First-principles data

Formula & Symmetry & System & Method & Remark & Result \\
\hline
Y₂GeMoO₈ & I4̄ & - & HSE06 & without LO-TO splitting & top optical phonon 917 cm-1 \\
rock-salt TiC & - & +1.5% strain along the [001] axis, no transverse cell relaxation & r2SCAN & without LO-TO splitting & top optical phonon 505 cm-1 \\
BeCd₃Te₄ & Amm2 & - & PBEsol & - & volume 30.9 Å³/atom \\
ZnGa2HfN4 & I-42m & - & PET-OMat-S (machine-learned potential) & - & energy of formation -0.70 eV/atom \\
CaIrGaSi & R3m & lattice fixed to that of CaIrGaAl & r2SCAN & - & mean distance to the nearest neighbour 2.665 Å; mean distance from the Si site to its 6 nearest neighbours 2.633 Å \\
Ba₃Pb₂SnS₆ & C2 & - & HSE06 & - & energy of formation -1.40 eV/atom \\
KNa₂Au₃SbAs & R3m & - & SOGGA & - & energy of formation -0.34 eV/atom \\
HfTiB4 & Immm & - & PBEsol & - & density of states within about 0.2 eV of the Fermi level 0.128 states/eV per atom; shear modulus (Hill average) 257.9 GPa; Young's modulus (Hill average) 581.8 GPa; Drude plasma energy (mean over directions) 4.078 eV; resistivity times mean free path, ρλ (mean over directions) 21.97 10⁻¹⁶ Ω m²; Poisson's ratio (Hill average) 0.128 \\
Mg₂HfO₄ & Fd3̄m & pressurized to 16 GPa & PET-MAD-S 1.6 (machine-learned potential) & - & volume 10.4 Å³/atom \\
Ga₃BP₄ & R3m & - & LDA & - & mean electron mass 0.25 m_e \\
ScZr₂AgCu₂Al₃ & Amm2 & - & PBEsol & - & lowest optical phonon at the zone centre (negative if imaginary) 119.8 cm⁻¹; electron-phonon coupling constant λ 0.377; electrons' mean free path at 300 K 4.165 nm \\
Mg₃Rh₂Au & Cmmm & lattice fixed to that of Mg₃Rh₂Ni & r2SCAN & - & density of states within about 0.2 eV of the Fermi level 0.209 states/eV per atom; Drude plasma energy (mean over directions) 5.242 eV; resistivity times mean free path, ρλ (mean over directions) 16.43 10⁻¹⁶ Ω m² \\